Computed values

ZrTiV2O8 in P1 | DFT-PBEsol | mixing energy relative to ZrVO4 and TiVO4 in the Pc structure 24.14 meV/atom | VRH Poisson's ratio 0.376 | isotropic aggregate V_P 7.241 km s⁻¹ | transverse elastic wave velocity in the polycrystal 3.229 km s⁻¹ | Debye characteristic temperature from elastic data 497.7 K